Crystal & System & Functional & Remark & ¹⁷O quadrupolar coupling constant C_Q [MHz] \\
\hline
amorphous InGaZnO$_{4}$ cooled from the melt at 3 K/ps & O atom (bonded to 2 In, 1 Ga and 1 Zn; 3.83 Å from the defect) at interstitial H (charge -1; as a hydroxyl; nearest metals Zn at 2.5 Å, Zn at 2.6 Å, Ga at 2.7 Å, Zn at 2.8 Å and Ga at 3.2 Å) & LAK on r2SCAN geometries & such values missed their lab check; a learned potential made the glass; metals trap two of the electrons, and in HSE06 such forms are almost never as stable as charge +1; includes a lasting rearrangement of the glass; the sign means little, as η is near 1 & 3.46 \\